CdAl$_4$Sb$_4$S (Imm2)
functional: DFT-r2SCAN
bulk modulus K: 55 GPa

Hg$_4$GeS$_6$ (Cc), (010) facet
functional: the study of adsorption in HSE06 (starting from r2SCAN's structures)
E$_{ads}$ of CO (HSE06): -0.06 eV

monoclinic Co$_4$Al$_{13}$ (C2/m), (20-1) facet, no spin
functional: DFT-r2SCAN
γ$_{surf}$: 1.53 J/m²

La$_3$AgSiS$_7$ (P6$_3$)
functional: r2SCAN+rVV10
calculated density: 4.72 g/cc
energy above the convex hull of competing phases: -34 meV/atom
atomization energy per atom: 5.38 eV per atom

TiTaSi (Fddd)
functional: DFT-r2SCAN
mean atomic volume: 15.8 Å³/atom

Ti$_5$Si$_3$C (P6$_3$/mcm)
functional: DFT-r2SCAN
magnetic moment per atom: 0.00 μB per atom

BaGeN$_2$ (Cmce)
functional: DFT-HSE06
computed electronic band gap: 3.41 eV

Cu2MgSiTe4 (I-42m)
functional: DFT-PBEsol
heat of formation: -0.23 eV per atom

MnFe$_3$Al$_4$ (P4/mmm)
functional: DFT-r2SCAN
modulus of rigidity: 71 GPa
elastic modulus: 181 GPa

K$_4$OsO$_4$ (C2/m)
functional: DFT-r2SCAN
magnetic moment per atom: 0.00 μB per atom

cubic strontium titanium oxide (Pm-3m)
functional: DD-r2SCANH with spin-orbit coupling
computed electronic band gap: 3.76 eV
measured: band gap 3.3 eV (cubic perovskite, indirect, approximate)

ZrTaCu (P4/nmm)
functional: DFT-r2SCAN
bulk modulus K: 143 GPa

Ca2Al7 (R-3m), (01-18) surface
functional: DFT (LDA)
γ$_{surf}$: 1.03 J/m²

Ca$_3$Sc(BO$_3$)$_3$ (R-3)
functional: DFT-r2SCAN
depth of the hole polaron level: 2.51 eV
self-trapping energy E$_{ST}$ of a hole: 1.088 eV

C$_6$H$_8$N$_4$S (C2/c), (20-1) facet
functional: r2SCAN+rVV10
γ$_{surf}$: 0.20 J/m²

NaAlTe2 (I-42d)
functional: r2SCAN+rVV10
magnetic moment per atom: 0.00 μB per atom

rock-salt cadmium(II) sulfide
functional: derived from HSE06, and from the study of doping limits (r2SCAN, against HSE06's band edges)
Fermi energy range ΔE$_F$ between the two doping limits: 1.91 eV

MgIn$_2$GeN$_4$ (I-42m), (001) facet
functional: DFT-r2SCAN
remark: may be polar
γ$_{surf}$: 2.35 J/m²

D019 MoIr$_3$
functional: DFT-r2SCAN
heat of formation: -0.36 eV per atom

ScZr3Sb2 (I4mm)
functional: a learned potential, on slabs that it relaxed and DFT didn't
average surface energy of the equilibrium crystal shape from slabs relaxed with a machine-learned potential rather than DFT: 1.52 J/m²
relative area of the predominant {hkl} family on the equilibrium crystal shape (ECS), from MLIP-optimized slabs without DFT reoptimization: 45.5 %
flatness of the equilibrium crystal shape from slabs relaxed with a machine-learning potential rather than DFT: 1.12
Wulff shape elongation (MLIP-relaxed slabs, no DFT relaxation): 1
sphericity of the equilibrium crystal shape from slabs relaxed with a machine-learning potential rather than DFT: 0.94

Zn2TeS (Cm), (010) surface
functional: the study of adsorption in HSE06 (starting from r2SCAN+rVV10's structures)
E$_{ad}$ of O using HSE06: 2.12 eV
E$_{ad}$ of S using HSE06: 0.69 eV
oxygen adsorption energy minus sulfur adsorption energy with the HSE06 hybrid functional: 1.43 eV

Hf$_2$Ti$_3$Ge$_3$ (P6$_3$/mcm), (10-12) facet
functional: DFT-r2SCAN
work function: 4.05 eV

Th$_2$Cu$_2$In (Cmmm)
functional: DFT-r2SCAN
surface energy for the energetically favored orientation and termination: 1.12 J/m²
electron work function for the energetically most favorable surface orientation and termination: 2.91 eV

spinel MgSc$_2$Te$_4$
functional: DFT-HSE06
computed minimum vertical gap between the valence and conduction bands: 1.16 eV
computed band gap in the presence of spin-orbit coupling: 0.84 eV

NaAgCl$_4$ (P2$_1$/c)
functional: r2SCAN+rVV10
bulk modulus K: 18 GPa

Hg$_3$In$_2$Se$_3$S$_3$ (R3), (10-14) facet
functional: r2SCAN+rVV10
γ$_{surf}$: 0.45 J/m²

Pb2SeS (R-3m)
functional: G0W0@r2SCAN (with r2SCAN's spin-orbit coupling added)
minimum vertical band gap from one-shot GW with spin-orbit coupling: 0.32 eV
computed difference between the direct and fundamental band gaps (G0W0+SOC): 0.00 eV

MgSn$_2$B$_2$O$_8$ (P-1)
functional: r2SCAN+rVV10
calculated density: 4.96 g/cc
energy above the convex hull of competing phases: 254 meV/atom
atomization energy per atom: 5.54 eV per atom

La3Sn (Pm-3m), (221) surface
functional: DFT-r2SCAN
r2SCAN molecular adsorption energy of NH$_3$: -0.83 eV

Hf2Ni3Rh3 (Pmmm)
functional: DFT-r2SCAN
modulus of rigidity: 107 GPa
elastic modulus: 274 GPa

HfW23N48 (C222)
functional: DFT-r2SCAN
mean atomic volume: 21.0 Å³/atom

NiSnF$_4$ (P-1)
functional: r2SCAN+U
computed electronic band gap: 3.53 eV